Calculations on rock-salt ScN with HSE06 yield a calculated direct band gap of 2.023 eV. Experimentally, it has a smallest direct gap of 2.1 eV (rock-salt).
Calculations on tetragonal SiS2 (space group I-42d) with HSE06 yield a calculated direct band gap of 4.354 eV.
Calculations on rhombohedral MgZn3S2Te2 (space group R3m, no. 160) with r2SCAN+rVV10 yield a calculated direct band gap of 0.906 eV.
With evGW0@r2SCAN, we obtain for LaGeN2F (space group Cmcm) (-2.4% uniaxial strain along [100]) a calculated direct band gap of 3.007 eV.
With r²SCAN, we obtain for rhombohedral Sr2AsI (space group R-3m, no. 166) (under uniaxial strain of +1.5% in the [1-100] direction) a calculated direct band gap of 1.931 eV.
With TPSSh, we obtain for monoclinic In2AlGaP2Sb2 (space group Cm, no. 8) (-2.4% (010) biaxial strain, out-of-plane dimension fixed) a calculated direct band gap of 1.321 eV.
With DD-RSH-CAM, we obtain for rhombohedral KAgF6 (space group R-3m, no. 166) (6 GPa) a calculated direct band gap of 5.793 eV.
With HISS, we obtain for rhombohedral MgCdSTe (space group R3m, no. 160) a calculated direct band gap of 1.972 eV.
With MVS, we obtain for Na2SrPbBr6 (space group R3) a calculated direct band gap of 4.701 eV.
Calculations on CsPbO6I (space group P312) (on the lattice of CsGeO6I) with PBE0+SOC yield a calculated direct band gap of 5.160 eV.
With r2SCANh+SOC, we obtain for CdHg2Be2O5 (space group R3m) a calculated direct band gap of 0.839 eV.
With PBEsol, we obtain for hexagonal CaAgP (space group P63/mmc, no. 194) (remark: doubtful: the gap is so narrow that the bands may be crossed or inverted) a calculated direct band gap of 0.185 eV.